Simulation summary

* SnS (P4/nmm), (001)-oriented surface, 5.7 Å thin film: HISS+SOC computed energy gap 2.05 eV [expt.: bulk SnS (Pnma): band gap = 1.1 eV]
* Cd3Mg3Se4Te2 (P3m1), point defect P_{Se} (site 1 of 4), sublattice concentration 1/16: MS-PBEl (remark: doubtful: the moment doesn't fit the electron count, so bands are partly filled on this k-mesh) computed width of the largest electronic gap close to EF 1.096 eV, computed highest occupied to lowest unoccupied eigenvalue gap 0.000 eV
* N5S5Cl (C2/c), As substituting for N (site 1 of 3), 1 in 20: LDA (remark: doubtful: it includes the strain energy of another functional's geometry) ΔE_sub 0.58 eV
* NiRh2S4 (I41/amd), Br substituting for S, 1 in 16: r²SCAN length of lattice vector a 6.870 Å, c 9.726 Å, doped-site bond distance d_avg, averaged over the 4 nearest neighbours 2.520 Å, relative change in volume per atom 1.659 %
* Pt4Ni3Pd3Cu2 (I4/mmm): HSE06 (remark: doubtful) atomic volume 13.9 Å^3/atom
* YHOSe (P21/m), (010)-oriented surface, 13.8 Å thin film: PBEsol E_vac − E_CBM 2.50 eV
* Zn3Pt4Ta (P4/mmm): PET-MAD-S 1.6 (machine-learned potential) formation energy from the elements -0.66 eV atom⁻¹
* Ti4AlN3 (P63/mmc), W substituting for Al, 25% W: r²SCAN computed highest occupied to lowest unoccupied eigenvalue gap 0.000 eV
* K2HgCl4 (C2/m), (010) surface, 6.2 Å film: PBEsol specific surface energy 0.19 J/m^2
* RuV2Ti (F-43m), (110)-oriented surface, 6.4 Å thin film: HSE06 density of states within about 0.2 eV of the Fermi energy 0.972 states/eV per atom
* AuCsSe3 (C2/c), (001)-oriented surface, 10.6 Å thin film: HISS+SOC valence band maximum below the vacuum level 5.76 eV
* Pt2Ca2Ge (Fdd2), (100)-oriented surface, 4.9 Å thin film: HSE06 (remark: doubtful: it includes the strain energy of another functional's geometry) specific surface energy 1.18 J/m^2
* Co3Cu (R-3m): r²SCAN length of lattice vector a 2.479 Å, c 24.70 Å, density 9.108 g/cc, mean NN distance 2.470 Å, minimum distance between any two atoms 2.467 Å
* CuSrSb (P63/mmc), (11-20)-oriented surface, 6.7 Å thin film: r²SCAN mean NN distance 2.753 Å, vertical distance between the film's topmost and bottommost nuclei 4.790 Å, minimum distance between any two atoms 2.490 Å
* M'-TaLuO4 (P2/c), point defect V_{Ta} (q = 0), 24-atom supercell, referenced to the pure elements: SevenNet-l3i5 (machine-learned potential) formation enthalpy 17.37 eV
* MnCa5Se6 (C2/m), point defect Sb_{Se} (site 2 of 2), sublattice concentration 1/18: PBEsol total magnetization of the cell 14 μ_B, maximum site-projected spin moment 4.464 μ_B
* BiCaS2Cl (C2/m), point defect Ge_{Bi}, sublattice concentration 1/6: MACE-MPA-0 (machine-learned potential) ΔE_sub 0.58 eV
* Cs2K2HgAs2 (R-3m), neutral Hg vacancy, 28-atom cell, from the pure elements: PBEsol formation enthalpy 1.66 eV
* Sc3Au2Ga4 (C2/m), (001) surface, 21.9 Å film: SG4 density of states within about 0.2 eV of the Fermi energy 0.483 states/eV per atom
* AlIn2VO6 (R3), point defect v_{O} (q = 0) (site 2 of 2), simulation box of 40 atoms: HSE06 average nearest-neighbor outward relaxation at the defect site -0.065 Å, largest host-atom relaxation distance 0.458 Å
* InBN2 (I-42d), (110) surface, 9.5 Å film: HSEsol E_vac − E_CBM 3.68 eV
* CdNa2SiSe4 (I-4), Si-site vanadium, sublattice concentration 1/4: HSE06 length of lattice vector a 6.568 Å, c 10.57 Å, doped-site bond distance d_avg, averaged over the 4 nearest neighbours 2.333 Å, relative change in volume per atom 1.017 %
* Ni6ScP4 (P-6m2), point defect C_{i} (q = 0), simulation box of 33 atoms: LDA density of states within about 0.4 eV of the Fermi energy 0.466 states/eV per atom
* SnTiZrS6, point defect Sn_{Ti} (q = 0) in a sheet, simulation box of 36 atoms: r²SCAN (remark: doubtful) E_vac − E_CBM 5.86 eV
* Ni3Pt4CoSi8 (Pm): rev-vdW-DF2 density of states within about 0.4 eV of the Fermi energy 0.264 states/eV per atom
* ordered BaAl2Si1.5Ge0.5 (P-4m2), point defect V_{Si} (q = 0) (5-fold site), simulation box of 30 atoms: r²SCAN density of states within about 0.4 eV of the Fermi energy 0.347 states/eV per atom
* SnCd4S4Se (R3m), point defect Cd_{S} (q = 0) (site 1 of 4), simulation box of 30 atoms: r2SCAN+SOC density of states within about 0.4 eV of the Fermi energy 0.202 states/eV per atom
* Mn2Ca2O2SSe (P1), point defect Cu_{Mn} (9-fold site), sublattice concentration 1/8: DD-RSH-CAM (remark: doubtful) computed width of the largest electronic gap close to EF 3.196 eV
* AlAg2BS4 (C2): HSE06 length of lattice vector a 7.907 Å, lattice parameter b 9.549 Å, c 5.591 Å, density 4.248 g/cc, mean NN distance 2.134 Å, mean interatomic distance between aluminum and its 4 nearest neighbouring atoms 2.264 Å
* Zr3S4Se2 (P-3m1), neutral S vacancy (site 1 of 2), 36-atom cell: r²SCAN (remark: doubtful: the moment doesn't fit the electron count, so bands are partly filled on this k-mesh) total magnetization of the cell 1.872 μ_B, maximum site-projected spin moment 0.241 μ_B
* Ru3CuAl8 (Immm): PBEsol Debye temperature from elastic constants 515.6 K
* W4V5Ta (P4/mmm): EV93 density of states within about 0.2 eV of the Fermi energy 1.026 states/eV per atom